- low-density amorphous InGaZnO4 (5.24 g/cm³), nearest metal to an H on metal at an O vacancy holding one H (charge +1): HSE06 on r2SCAN geometries (remark: such values missed their lab check; a learned potential made the glass; some sites aren't minima in HSE06; some sites include a lasting rearrangement of the glass) magnitude of the strongest ⁷¹Ga NMR quadrupolar coupling C_Q among 13 such Ga sites 24.1 MHz, 1σ width of the distribution of ⁷¹Ga quadrupolar coupling magnitudes C_Q over 13 sites where that atom is gallium 5.3 MHz